Within PBEsol, the Au-Ag compound AuAg2 [P-3m1] is found to have a V/N of 17 Å³/atom.

A (0001)-oriented surface of Na [P63/mmc] (d_slab = 9.3 Å) was studied in PBEsol, where its DOS within ~0.2 eV of EF equals 0.493 states/eV per atom.

Within PBE+D3(BJ), a sheet of WMoS4 [Cm] (1 layer) is found to have an energy of cleavage of 0.5 J/m2.

ordered Cd0.5Zn0.5O [P3m1] was studied in PET-MAD-S 1.6+D3(BJ) (machine-learned potential), where its V/N equals 14 Å³/atom.

A (0 1 0)-oriented surface of Ca-Cu compound Ca2Cu [Pnma] (d_slab = 6.2 Å) was studied in PBEsol, where its DOS within ~0.2 eV of EF equals 0.657 states/eV per atom.

Within LAK, In6AsSb5 [Cm] (remark: doubtful: it includes the strain energy of another functional's geometry) is found to have an enthalpy of formation of -0.3 eV per atom.

Within PBE, Al substituting for Si in HfSiO4 [I-4m2] (under +1% of biaxial strain in the (001) plane (on the ordered crystal's own axes), 1 in 4) is found to have a lattice parameter a of 5.888 Å, a cell parameter along the c axis of 8.433 Å, a mean dopant–neighbour distance over the 4 closest atoms of 1.763 Å and a ΔV/V (per-atom volumes) of 2.335 %.

Within PBE, Hf_Zr in zirconium sulfide ZrS [Pmmn] (doped with 25% hafnium and biaxially strained by +1% in the (100) plane) is found to have a DOS within ~0.4 eV of EF of 0.595 states/eV per atom.